First-principles data

According to DFT-PBE, the (11-20) facet of rhombohedral BaCaF4 (space group R-3m) (d_slab = 4.2 Å) has an electron affinity (EA) of 1.1 eV.
At the DFT-PBEsol level, the (10-10) surface of alpha-quartz SiO2 (space group P3221) (7.1 Å film) (remark: doubtful: the cell's symmetry or starting geometry may have kept it from a lower structure) shows an electron affinity (EA) of 5.3 eV. Experiment gives SiO2 (amorphous) an electron affinity of 0.9 eV (298 K).
At the PW91 level, a 2D slab of WMoTe2Se2 shows an electron affinity (EA) of 3.5 eV.
At the HSE06@PBE level, the (001) facet of monoclinic SnGeO4 (space group P21/c) (d_slab = 5.0 Å) shows an electron affinity (EA) of 6.4 eV.
At the DFT (LDA) level, a 2D slab of monoclinic ZrSn3S8 (space group P2/m) (1L) shows an electron affinity (EA) of 6.1 eV.
At the DFT-PBE level, the (11-20) facet of trigonal InGaP2 (space group P3m1) (d_slab = 4.0 Å) shows an electron affinity (EA) of 3.7 eV.
According to DFT-PBE, the (11-20) facet of trigonal GaAl3As4 (space group P-3m1) (d_slab = 5.6 Å) has an electron affinity (EA) of 4.9 eV.
According to PBE0@PBE, the (100) facet of orthorhombic Ge5Si (space group Imm2) (d_slab = 8.1 Å, hydrogen termination) has an electron affinity (EA) of 2.9 eV.
According to WC, the (110) facet of orthorhombic GeSiO4 (space group C2221) (d_slab = 10.0 Å) has an electron affinity (EA) of 4.5 eV.
At the PBE+D3 level, a 2D slab of rhombohedral In2TeSe (space group R3m) (2L) (remark: doubtful) shows an electron affinity (EA) of 4.4 eV.
According to rev-vdW-DF2, a 2D slab of β-CdH2O2 (1L) has an electron affinity (EA) of 2.5 eV.
According to DFT-HSE06, the neutral S_W defect in a sheet of tungsten(IV) sulfide (36-atom supercell) has an electron affinity (EA) of 4.7 eV.
According to DFT-r2SCAN, the (010) facet of monoclinic Bi2Sb2SeTe5 (space group Cm) (d_slab = 8.6 Å) has an electron affinity (EA) of 4.1 eV.
According to DFT-PBE, the (010) facet of orthorhombic GeSi2 (space group Imm2) (d_slab = 11.7 Å, hydrogen termination) has an electron affinity (EA) of 3.4 eV.
At the DFT-PBEsol level, the (10-10) facet of wurtzite indium mononitride (d_slab = 12.3 Å) shows an electron affinity (EA) of 5.0 eV. As measured, InN (P63mc) has an electron affinity of 5.8 eV.
According to DFT-HSE06, a 2D slab of PdPtBr2Cl2 has an electron affinity (EA) of 4.5 eV.
According to DFT (LDA), a (001) film of HfO2 (about 10 Å thick) has an electron affinity (EA) of 4.1 eV.
At the DFT-r2SCAN level, the (110) facet of tetragonal lithium indate (d_slab = 4.6 Å) shows an electron affinity (EA) of 3.7 eV.
According to HSEsol, a 2D slab of orthorhombic Ge2PBr (space group Pmn21) (2L) has an electron affinity (EA) of 4.3 eV.
According to r2SCAN+D3(BJ), a 2D slab of monoclinic In2SeS (space group Cm) (2L) has an electron affinity (EA) of 3.7 eV.
According to RPBE, the (11-20) surface of SnGe3 (space group R3m) (10.6 Å film, hydrogen-capped) has an electron affinity (EA) of 3.9 eV.
At the HSE06@PBE level, the (010) facet of monoclinic gallium sesquitelluride (space group Cc) (d_slab = 14.2 Å) shows an electron affinity (EA) of 4.2 eV.
According to WC, a 2D slab of ScTeI (remark: doubtful) has an electron affinity (EA) of 4.6 eV.
According to DFT-PBE, the (100) facet of tetragonal MgZnF4 (space group P-421m) (d_slab = 4.7 Å) has an electron affinity (EA) of 4.1 eV.
According to DFT-HSE06, a 2D slab of rhombohedral GeSb2SeTe3 (space group R3m) (1L) (remark: doubtful) has an electron affinity (EA) of 4.8 eV.
According to DFT-r2SCAN, the (110) facet of tetragonal Rb2ClBr (space group P4/mmm) (d_slab = 5.8 Å) has an electron affinity (EA) of 1.0 eV.
According to HSE06@PBE, a slab model of the (11-20) surface of Ga2AlAs3 (~8 Å slab cut parallel to {110} of the cubic parent structure, with Sb occupying the outermost As sites) has an electron affinity (EA) of 3.8 eV.
At the DFT-PBEsol level, the (110) facet of cubic aluminium nitride (space group F-43m) (d_slab = 6.2 Å) shows an electron affinity (EA) of 3.3 eV. Experiment gives AlN (phase not stated) an electron affinity of 1.9 eV (clean surface, approximate).
According to DFT (LDA), the (11-20) surface of wurtzite MgTe (space group P63mc) (20.5 Å film) has an electron affinity (EA) of 3.6 eV.
According to DFT (LDA), the (100) facet of orthorhombic InGaSb2 (space group Pmn21) (d_slab = 4.4 Å) has an electron affinity (EA) of 4.0 eV.
At the PBE0@PBE level, the (100) facet of t-zirconium(IV) oxide (d_slab = 7.2 Å) shows an electron affinity (EA) of 1.5 eV. Experiment gives ZrO2 (phase not stated) an electron affinity of 2.5 eV.
According to DFT (LDA), a 2D slab of molybdomenite (lead(II) selenite) (2L) has an electron affinity (EA) of 3.1 eV.